c-diindium trioxide, hydrogen–zinc defect pair (H_i–Zn_In), in its lowest form at each charge / DFT (r2SCAN) (remark: not checked against measurements) / relaxation volume (charge 0): -1.9 Å³ / slope of the formation energy with tensile biaxial strain in the (001) plane (charge 0, minimum over orientations): -11 meV/% / slope of the formation energy with tensile biaxial strain in the (001) plane (charge 0, maximum over orientations): 74 meV/% / slope of the formation energy with tensile strain under uniaxial stress along [110] (charge 0, minimum over orientations): -15 meV/% / slope of the formation energy with tensile strain under uniaxial stress along [110] (charge 0, maximum over orientations): 37 meV/%
BAs (space group F-43m), As on B's site at the coherent twin boundary on (111), a rotation twin, charge 0 / r2SCAN (VASP) / relaxation volume (far from the fault): 18.2 Å³
tetragonal elemental tantalum (space group P42/mnm), sulfur in an interstitial position (S_i), most stable site, S next to 7 Ta / DFT (r2SCAN) (remark: rough, from a coarse k-mesh) / relaxation volume: 15.3 Å³
elemental silicon, tellurium–selenium defect pair (Te_Si–Se_Si), in its lowest form at each charge / DD-r2SCAN / relaxation volume (charge +2, Fermi level at the valence band top): 18.7 Å³ / relaxation volume (charge +2, Fermi level at the conduction band bottom): 13.2 Å³ / slope of the formation energy with tensile biaxial strain in the (001) plane (charge +2, Fermi level at the valence band top): -146 meV/% / slope of the formation energy with tensile strain under uniaxial stress along [110] (charge +2, Fermi level at the valence band top, minimum over orientations): -108 meV/% / slope of the formation energy with tensile strain under uniaxial stress along [110] (charge +2, Fermi level at the valence band top, maximum over orientations): -29 meV/%
monoclinic HfO2 (space group P21/c), Ca on Hf's site next to interstitial Cu, in its lowest form at each charge / hybrid DFT (HSE06) (remark: not checked against measurements) / relaxation volume (charge -1, Fermi level at the valence band top): 13.3 Å³ / relaxation volume (charge -1, Fermi level at the conduction band bottom): 13.2 Å³ / slope of the formation energy with tensile biaxial strain in the (001) plane (charge -1, Fermi level at the valence band top): -268 meV/% / slope of the formation energy with tensile strain under uniaxial stress along [100] (charge -1, Fermi level at the valence band top): -118 meV/%
4H-carborundum, phosphorus–beryllium defect pair (P_Si–Be_Si), in its lowest form at each charge / hybrid DFT (HSE06) (remark: not checked against measurements) / relaxation volume (charge -1, Fermi level at the valence band top): -3.7 Å³ / relaxation volume (charge -1, Fermi level at the conduction band bottom): -4.0 Å³ / slope of the formation energy with tensile biaxial strain in the (001) plane (charge -1, Fermi level at the valence band top): 131 meV/% / slope of the formation energy with tensile strain under uniaxial stress along [100] (charge -1, Fermi level at the valence band top, minimum over orientations): 48 meV/% / slope of the formation energy with tensile strain under uniaxial stress along [100] (charge -1, Fermi level at the valence band top, maximum over orientations): 54 meV/%
quartz-type germanium(IV) oxide, phosphorus–nitrogen defect pair (P_Ge–N_O), in its lowest form at each charge / hybrid DFT (HSE06) (remark: the pair may not be bound; not checked against measurements) / relaxation volume (charge +1, Fermi level at the valence band top): -10.3 Å³ / relaxation volume (charge +1, Fermi level at the conduction band bottom): -1.3 Å³
diamond-cubic Ge (space group Fd-3m), C on Ge's site next to In on Ge's site, in its lowest form at each charge / hybrid DFT (HSE06) / relaxation volume (charge -1, Fermi level at the valence band top): -17.0 Å³ / relaxation volume (charge -1, Fermi level at the conduction band bottom): -25.1 Å³ / slope of the formation energy with tensile biaxial strain in the (001) plane (charge -1, Fermi level at the valence band top): 100 meV/% / slope of the formation energy with tensile strain under uniaxial stress along [110] (charge -1, Fermi level at the valence band top, minimum over orientations): 42 meV/% / slope of the formation energy with tensile strain under uniaxial stress along [110] (charge -1, Fermi level at the valence band top, maximum over orientations): 56 meV/%
zinc-blende AlAs (space group F-43m), Be on Al's site next to a vacancy of As, in its lowest form at each charge / DFT (r2SCAN) (remark: not checked against measurements) / relaxation volume (charge -1, Fermi level at the valence band top): -25.0 Å³ / relaxation volume (charge -1, Fermi level at the conduction band bottom): -21.8 Å³ / slope of the formation energy with tensile biaxial strain in the (001) plane (charge -1, Fermi level at the valence band top, minimum over orientations): 78 meV/% / slope of the formation energy with tensile biaxial strain in the (001) plane (charge -1, Fermi level at the valence band top, maximum over orientations): 147 meV/% / slope of the formation energy with tensile strain under uniaxial stress along [110] (charge -1, Fermi level at the valence band top, minimum over orientations): 21 meV/% / slope of the formation energy with tensile strain under uniaxial stress along [110] (charge -1, Fermi level at the valence band top, maximum over orientations): 123 meV/%
indium monophosphide, phosphorus–magnesium defect pair (P_In–Mg_In), in its lowest form at each charge / DFT (r2SCAN) / relaxation volume (charge 0): -14.0 Å³ / slope of the formation energy with tensile biaxial strain in the (001) plane (charge 0, minimum over orientations): 46 meV/% / slope of the formation energy with tensile biaxial strain in the (001) plane (charge 0, maximum over orientations): 62 meV/% / slope of the formation energy with tensile strain under uniaxial stress along [110] (charge 0, minimum over orientations): -2 meV/% / slope of the formation energy with tensile strain under uniaxial stress along [110] (charge 0, maximum over orientations): 57 meV/%
zinc-blende ZnS (space group F-43m), interstitial Au, in the lowest form on its migration path / DFT (PBEsol) (remark: not checked against measurements) / relaxation volume (charge +1, Fermi level at the valence band top): 28.4 Å³ / relaxation volume (charge +1, Fermi level at the conduction band bottom): 37.1 Å³
cuprite (red copper oxide), nitrogen–nitrogen defect pair (N_O–N_O), in its lowest form at each charge / DD-r2SCAN (remark: the spin is unsure; not checked against measurements) / relaxation volume (charge 0): -2.8 Å³
m-zirconium(IV) oxide, niobium–calcium defect pair (Nb_Zr–Ca_Zr), in its lowest form at each charge / DFT (r2SCAN) (remark: the pair may not be bound; not checked against measurements) / relaxation volume (charge -3, Fermi level at the valence band top): 11.8 Å³ / relaxation volume (charge -3, Fermi level at the conduction band bottom): 11.4 Å³
aluminium nitride, lithium–germanium defect pair (Li_Al–Ge_Al), in its lowest form at each charge / DFT (r2SCAN) (remark: not checked against measurements) / relaxation volume (charge 0): 3.4 Å³ / slope of the formation energy with tensile biaxial strain in the (001) plane (charge 0): -113 meV/% / slope of the formation energy with tensile strain under uniaxial stress along [100] (charge 0, minimum over orientations): -42 meV/% / slope of the formation energy with tensile strain under uniaxial stress along [100] (charge 0, maximum over orientations): -39 meV/%
wurtzite GaN (space group P63mc), Sc on Ga's site next to interstitial N, in its lowest form at each charge / DFT (r2SCAN) (remark: not checked against measurements) / relaxation volume (charge -1, Fermi level at the valence band top): 16.5 Å³ / relaxation volume (charge -1, Fermi level at the conduction band bottom): 10.8 Å³ / slope of the formation energy with tensile biaxial strain in the (001) plane (charge -1, Fermi level at the valence band top): -381 meV/% / slope of the formation energy with tensile strain under uniaxial stress along [100] (charge -1, Fermi level at the valence band top, minimum over orientations): -199 meV/% / slope of the formation energy with tensile strain under uniaxial stress along [100] (charge -1, Fermi level at the valence band top, maximum over orientations): -73 meV/%
α-quartz silicon(IV) oxide, tin–boron defect pair (Sn_Si–B_Si), in its lowest form at each charge / hybrid DFT (HSE06) (remark: not checked against measurements) / relaxation volume (charge -1, Fermi level at the valence band top): -3.0 Å³ / relaxation volume (charge -1, Fermi level at the conduction band bottom): -19.8 Å³ / slope of the formation energy with tensile biaxial strain in the (001) plane (charge -1, Fermi level at the valence band top): -3 meV/% / slope of the formation energy with tensile strain under uniaxial stress along [100] (charge -1, Fermi level at the valence band top, minimum over orientations): -27 meV/% / slope of the formation energy with tensile strain under uniaxial stress along [100] (charge -1, Fermi level at the valence band top, maximum over orientations): 39 meV/%
gallium monophosphide, silver at the gallium position (Ag_Ga), in its lowest form at each charge / DD-r2SCAN (remark: not checked against measurements) / relaxation volume (charge -2, Fermi level at the valence band top): 5.3 Å³ / relaxation volume (charge -2, Fermi level at the conduction band bottom): 11.0 Å³ / slope of the formation energy with tensile biaxial strain in the (001) plane (charge -2, Fermi level at the valence band top): -34 meV/% / slope of the formation energy with tensile strain under uniaxial stress along [110] (charge -2, Fermi level at the valence band top): -17 meV/%
cubic intermetallic Mo3Al (space group Pm-3n), diffusion of interstitial argon, at the highest saddle for diffusion in three dimensions, Ar next to 1 Al and 4 Mo / DFT (r2SCAN) (remark: rough, from a coarse k-mesh) / relaxation volume: 23.4 Å³
cubic copper (space group Fm-3m), bromine in an interstitial position (Br_i), another low site, Br takes a site of Cu and pushes that atom out, Br next to 9 Cu, host Cu displaced off the lattice sites, 0.53 Å from the nearest ideal Cu site / DFT (r2SCAN) (remark: rough, from a coarse k-mesh) / relaxation volume: 34.5 Å³
β-gallium sesquioxide (space group C2/m), fluorine–beryllium defect pair (F_O–Be_Ga), in its lowest form at each charge / hybrid DFT (HSE06) (remark: not checked against measurements) / relaxation volume (charge 0): -5.9 Å³ / slope of the formation energy with tensile biaxial strain in the (001) plane (charge 0): 173 meV/% / slope of the formation energy with tensile strain under uniaxial stress along [100] (charge 0): 38 meV/%
magnesium monoxide, scandium–scandium defect pair (Sc_Mg–Sc_Mg), in its lowest form at each charge / DFT (r2SCAN) (remark: not checked against measurements) / relaxation volume (charge +1, Fermi level at the valence band top): 9.9 Å³ / relaxation volume (charge +1, Fermi level at the conduction band bottom): 19.7 Å³
θ-aluminum(III) oxide, hafnium–hafnium defect pair (Hf_Al–Hf_Al), in its lowest form at each charge / DD-r2SCAN (remark: the pair may not be bound; not checked against measurements) / relaxation volume (charge +2, Fermi level at the valence band top): 21.8 Å³ / relaxation volume (charge +2, Fermi level at the conduction band bottom): 36.3 Å³ / slope of the formation energy with tensile biaxial strain in the (001) plane (charge +2, Fermi level at the valence band top): -482 meV/% / slope of the formation energy with tensile strain under uniaxial stress along [100] (charge +2, Fermi level at the valence band top): -103 meV/%
c-boron nitride, magnesium–carbon defect pair (Mg_B–C_B), in its lowest form at each charge / DFT (r2SCAN) (remark: not checked against measurements) / relaxation volume (charge -2, Fermi level at the valence band top): 14.2 Å³ / relaxation volume (charge -2, Fermi level at the conduction band bottom): 13.1 Å³ / slope of the formation energy with tensile biaxial strain in the (001) plane (charge -2, Fermi level at the valence band top, minimum over orientations): -592 meV/% / slope of the formation energy with tensile biaxial strain in the (001) plane (charge -2, Fermi level at the valence band top, maximum over orientations): -501 meV/% / slope of the formation energy with tensile strain under uniaxial stress along [110] (charge -2, Fermi level at the valence band top, minimum over orientations): -367 meV/% / slope of the formation energy with tensile strain under uniaxial stress along [110] (charge -2, Fermi level at the valence band top, maximum over orientations): -155 meV/%
gallium monoarsenide, vacancy–sulfur defect pair (V_Ga–S_As), in its lowest form at each charge / DFT (r2SCAN) (remark: the spin is unsure) / relaxation volume (charge 0): -15.1 Å³ / slope of the formation energy with tensile biaxial strain in the (001) plane (charge 0): 78 meV/% / slope of the formation energy with tensile strain under uniaxial stress along [110] (charge 0, minimum over orientations): 7 meV/% / slope of the formation energy with tensile strain under uniaxial stress along [110] (charge 0, maximum over orientations): 70 meV/%